Calculated properties

fluorite-type CoSi2 [Fm-3m], +3% uniaxial strain along [111] by GGA-PBE => frequency of the lowest Γ-point optical mode (negative values denote imaginary frequencies) 302.7 cm-1
Li<sub>2</sub>IrGa [F-43m] by GGA-PBEsol => frequency of the lowest Γ-point optical mode (negative values denote imaginary frequencies) 174.2 cm-1
GaAlPSb [R3m], +2% biaxial strain in the (0001) plane, other dimensions held by GGA-PBE => frequency of the lowest Γ-point optical mode (negative values denote imaginary frequencies) 71.79 cm-1
LuAlSn [Imma] by PET-OMAD-S (machine-learned potential) => frequency of the lowest Γ-point optical mode (negative values denote imaginary frequencies) -66.45 cm-1